HSE gives MgZnSi2Sb3P in P1 (+1.6% uniaxial deformation along [001], cell otherwise fixed) (remark: without LO-TO splitting) a highest zone-center phonon frequency of 428 cm⁻¹.
PET-OMAD-S (machine-learned potential) gives Ca2MgAsSb in Cmc21 (at 4 GPa) a volume of 24.8 Å³ per atom.
GGA-PBEsol gives RuIrGa2 in P4/mmm a bulk modulus of 238 GPa.
GGA-PBEsol predicts that TiIrCoAl in F-43m has an elastic Debye temperature of 431.4 K.